Simulation summary

decomposition of surface-bound BH₂OC(CH₃)(CHC(CH₃)(O)) to adsorbed acetylacetonate and adsorbed BH₂ on ruthenium (10-11), acac: acetylacetonate
functional: RPBE//rev-vdW-DF2
activation energy from the adsorbed reactant: 0.91 eV
TS energy vs. gas-phase reactant: 0.06 eV

metathesis reaction TaF₅ + Al(CH₃)₂Cl → TaClF₄ + Al(CH₃)₂F in the gas phase
functional: collision-limit rate theory on PW6B95-D3(BJ)//ωB97X-D3(BJ)
remark: not checked against measurements; no saddle was found, and the real rate may be far lower; the pair may be trapped as a complex
log10 of the upper-bound bimolecular rate constant in cm³/(molecule·s) at 100 °C (high-pressure limit): -9.9
log10 of the upper-bound bimolecular rate constant in cm³/(molecule·s) at 200 °C (high-pressure limit): -9.8
log10 of the upper-bound bimolecular rate constant in cm³/(molecule·s) at 300 °C (high-pressure limit): -9.7
log10 of the upper-bound bimolecular rate constant in cm³/(molecule·s) at 400 °C (high-pressure limit): -9.7